Simulation summary

Cd2Ga2Se5 (space group P21); HSE06; calculated band gap: 2.21 eV
Na3Cu2H6 (space group I4/mmm); r2SCAN; net moment: 0.00 μB per atom